Calculated properties

Crystal & Case & Method & Remark & Closest bonding distance of adsorbate N to surface Zn [Å] & Closest bonding distance of adsorbate N to surface O [Å] \\
\hline
atomic N adsorbed on hydroxylated wurtzite ZnO(0001), with 5.6 bridging OH per nm² & areal density of adsorbates: 0.92 nm⁻² & r2SCAN+rVV10 & the slab has an unscreened polarization field; a bond of the surface opens & 2.02 & 1.39 \\